Computed values

DFT-r2SCAN run on RaHfSe3 (C2/m), elements: metals finished: lowest antisite pair formation energy = 3.98 eV